unsupported (100) nanosheet comprising 6 cationic layers of orthorhombic Pca21-HfO2, polarization along c, H2O adsorbed on both sides, 2 per side per 25 Å² surface cell / one-shot HSE06 on r²SCAN+rVV10 orbitals and geometries (remark: not checked against measurements; sensitive to the arrangement of H; the k-mesh can miss a band edge) / VBM depth below the mean vacuum level of the two faces 7.10 eV / electron affinity referenced to the mean vacuum level of the two surfaces 0.78 eV / computed Eg (counting any surface states) 6.33 eV